First-principles data

* NaLi2NpBr6 (space group R3, No. 146): r2SCAN+U formation energy per atom -1.81 eV per atom